Mercury replacing cadmium (site 2 of 2) in BeCd₃S₄ (space group I4̄2m) (1 of 12 replaced) was studied in r2SCAN+rVV10, where its theoretical widest gap near the Fermi level equals 1.972 eV and its theoretical gap between filled and empty levels equals 1.972 eV.
Within DFT-HSE06, calcium replacing zinc in chalcopyrite zinc tin arsenide (1 of 8 replaced) is found to have a theoretical widest gap near the Fermi level of 0.658 eV and a theoretical gap between filled and empty levels of 0.658 eV. As measured, undoped ZnSnAs2 (I-42d) has a band gap of 0.67 eV.